DFT-PBEsol run on lead hexafluorozirconate in #67 finished: median optical transition energy = 8.690 eV
DFT-PBEsol run on 2H-copper aluminum oxide in #194 finished: median optical transition energy = 4.462 eV